formula; space group; theory; remark; formation energy from the elements [eV/atom]
RuTa₂; I4/mmm; WC; -; -0.28
Au₂InPt; I4/mmm; r²SCAN; -; -0.21
LaPdAsF; P4/nmm; PBEsol; -; -2.02
Be3Zn2O5; R3m; PBEsol; -; -2.13
IrRh₆Sc; Fm3̄m; PBEsol; -; -0.36
BaCd₂MgPd₂; P3̄m1; r²SCAN; -; -0.47
Al₂NTi₆; P3̄m1; LDA; doubtful: it includes the strain energy of another functional's geometry; -0.75
B5Bi2As2Sb; R3m; r²SCAN; -; 0.44
ordered Al₁.₅Ga₀.₅S₃; P1; r²SCAN; -; -1.16
Ta₂V; P3̄m1; PET-OMat-S (machine-learned potential); -; 0.06
WMn2Si; Fm-3m; LDA; -; -0.37
MoRu₃Si₂; P4/mmm; PET-OMat-S (machine-learned potential); -; -0.45
Mo₅Ta₃; Im3̄m; PET-OMAD-S (machine-learned potential); -; -0.14
C₃Si₆Sn; Cm; PET-OMAD-S (machine-learned potential); -; 0.29
Mg₃Te₇Zn₄; R3m; PET-OMat-S (machine-learned potential); -; -0.64
CMo₃NRu; Imm2; rev-vdW-DF2; doubtful: it includes the strain energy of another functional's geometry; -0.10
WSe₃ (tungsten triselenide); Im3̄; AM05; doubtful: it includes the strain energy of another functional's geometry; -0.16
AgAlS₂ (silver thioaluminate); R3̄m; r2SCAN+D3(BJ)-ATM; -; -0.91
Ge₃SSe₂Y₆; C2/m; PBEsol; -; -1.49
La₆O₂Ti₃; I4/mmm; r2SCAN+rVV10; -; -0.66
Au3AsSe4; P-43m; SevenNet-0 (machine-learned potential); -; -0.04
Ba₅Se₄SrTe₂; C2/m; r2SCAN+D4; doubtful: it includes the strain energy of another functional's geometry; -2.27
Pd2GeSb; Pmc21; vdW-DF-cx; doubtful: it includes the strain energy of another functional's geometry; -0.33
Cl₆CsHfRb; F4̄3m; r²SCAN; -; -2.32